Simulation summary

When an O atom (bonded to 2 Ga and 2 Zn at 1.83 to 2.38 Å) in non-crystalline InGaZnO4 (quenched sample no. 6, free of defects) is calculated with HSE06 on r2SCAN geometries (remark: such values missed their lab check; a learned potential made the glass), the quadrupole coupling C_Q of ¹⁷O is -4.44 MHz.